Calculated properties

Within DD-PBE0 on HSE06 geometries, a nearest-neighbor Li$_{i}$–Ti$_{Hf}$ pair in m-HfO$_{2}$ (-1 charge state, S = 1, near-C1 symmetry) is found to have a combined contribution of all hafnium atoms to the net spin magnetisation of 0.11 electrons, a combined contribution of all lithium atoms to the net spin magnetisation of 0.05 electrons, a combined contribution of all oxygen atoms to the net spin magnetisation of 0.27 electrons and a combined contribution of all titanium atoms to the net spin magnetisation of 1.57 electrons.